First-principles data

At the DFT (r2SCAN) level, Ca3In3PtSn2 [P-62m, No. 189] shows a wavelength (dip in reflectance) of 420 nm and a reflectance (dip in reflectance) of 46 %.